Calculated properties

Task: estimate the DFT-PBEsol result for Fr2PdF5 (space group No. 123) (+0.5% (001) biaxial strain).
Answer: density of states within about 0.2 eV of the Fermi energy 0.070 states/eV per atom, ΔE vs. the undeformed cell -0.125 meV/atom and average in-plane normal stress (+ tensile, − compressive) 0.186 GPa

Task: estimate the HISS result for Zr2AlO (space group No. 194) (keeping the Ti2AlO lattice).
Answer: calculated E_gap 0.00 eV

Task: estimate the DFT-r2SCAN result for Fe6NiPtN2 (space group No. 139).
Answer: density of states within about 0.4 eV of the Fermi energy 0.724 states/eV per atom, DOS spin polarization near E_F -76.64 % and maximum atom-resolved spin moment 2.807 μB

Task: estimate the MACE-MPA-0 (machine-learned potential) result for Ta2Mn3Al (space group No. 65) (-2.4% (001) biaxial strain).
Answer: cell volume per atom 13.5 Å^3/atom